First-principles data

Task: estimate the DFT-r2SCAN result for a neutral Ca vacancy (6-fold site) in Ca2Rh3AgO8 (R3m) (56-atom cell).
Answer: total magnetization of the cell 2 μ_B

Task: estimate the DFT-PBEsol result for Bi at the Hf position in cubic RaSrHfSnO6 (F-43m) (1 out of 4).
Answer: total magnetization of the cell 0.925 μ_B and largest atomic spin magnetic moment 0.196 μ_B

Task: estimate the DFT-r2SCAN result for a neutral In vacancy (site 1 of 2) in orthorhombic ScInN2 (Pmmm) (24-atom supercell) (remark: doubtful: the moment doesn't fit the electron count, so bands are partly filled on this k-mesh).
Answer: total magnetization of the cell 2.78 μ_B and largest atomic spin magnetic moment 0.510 μ_B

Task: estimate the DFT-r2SCAN result for Cd at the In position (site 3 of 3) in tetragonal In5Al2As7 (I-4m2) (1 out of 10) (remark: doubtful: the moment doesn't fit the electron count, so bands are partly filled on this k-mesh).
Answer: total magnetization of the cell 0.524 μ_B and largest atomic spin magnetic moment 0.067 μ_B

Q: What does DFT-r2SCAN give for Zr substituting for Ca (6-fold site) in Ca4IrO6 (R-3c) (1 in 16)?
A: The total magnetization of the cell is 1.999 μ_B and the largest atomic spin magnetic moment is 0.528 μ_B.

Q: What does rMS-RPBEl give for a neutral K vacancy in rhombohedral K3AuSe2 (R-3c) (24-atom supercell)?
A: The total magnetization of the cell is 1.002 μ_B and the largest atomic spin magnetic moment is 0.083 μ_B.

Q: What does DFT-r2SCAN give for a neutral Ag-on-Nb antisite defect in orthorhombic Ag3NbSe2Te2 (Cmm2) (32-atom supercell) (remark: doubtful: the moment doesn't fit the electron count, so bands are partly filled on this k-mesh)?
A: The total magnetization of the cell is 2.453 μ_B and the largest atomic spin magnetic moment is 0.315 μ_B.

Task: estimate the DFT-r2SCAN result for Mn at the Ag position (site 1 of 2) in tetragonal BeAg2SiSe4 (I-4) (dopant: Mn, 6.25%) (remark: doubtful: the moment doesn't fit the electron count, so bands are partly filled on this k-mesh).
Answer: total magnetization of the cell 4.25 μ_B and largest atomic spin magnetic moment 4.086 μ_B

Q: What does DFT-r2SCAN give for O at the F position (site 4 of 6) in triclinic InCrBF6 (P1) (dopant: O, 4.17%)?
A: The total magnetization of the cell is 15 μ_B and the largest atomic spin magnetic moment is 3.183 μ_B.

Q: What does r2SCAN+D3(BJ)-ATM give for N at the O position (site 3 of 6) in triclinic ZnIn2VO6 (P1) (1 out of 18)?
A: The total magnetization of the cell is 2 μ_B and the largest atomic spin magnetic moment is 0.802 μ_B.

Q: What does DFT-r2SCAN give for Y at the Ca position in monoclinic CaC2N2S2 (C2/c) (dopant: Y, 12.5%)?
A: The total magnetization of the cell is 1 μ_B and the largest atomic spin magnetic moment is 0.178 μ_B.

Task: estimate the DFT-PBEsol result for a neutral C vacancy in rhombohedral CsCO3 (R-3c) (40-atom supercell) (remark: doubtful: the moment doesn't fit the electron count, so bands are partly filled on this k-mesh).
Answer: total magnetization of the cell 4.673 μ_B and largest atomic spin magnetic moment 0.210 μ_B

Task: estimate the DFT-PBEsol result for Ni at the C position in cubic CuBC4N4 (P-43m) (1 out of 16) (remark: doubtful: the cell isn't fully relaxed).
Answer: total magnetization of the cell 2 μ_B and largest atomic spin magnetic moment 0.728 μ_B

Q: What does N12 give for Al substituting for Cd in MgCdI4 (R-3m) (1 in 4) (remark: doubtful: the moment doesn't fit the electron count, so bands are partly filled on this k-mesh)?
A: The total magnetization of the cell is 0.556 μ_B and the largest atomic spin magnetic moment is 0.114 μ_B.

Q: What does DFT-PBEsol give for Sb at the Te position in rhombohedral Li2PdTeO6 (R3) (1 out of 4)?
A: The total magnetization of the cell is 0.999 μ_B and the largest atomic spin magnetic moment is 0.090 μ_B.

Task: estimate the DFT-PBEsol result for a neutral In vacancy (site 1 of 2) in InAlN2 (Pmn21) (32-atom cell) (remark: doubtful: the moment doesn't fit the electron count, so bands are partly filled on this k-mesh).
Answer: total magnetization of the cell 2.874 μ_B and largest atomic spin magnetic moment 0.532 μ_B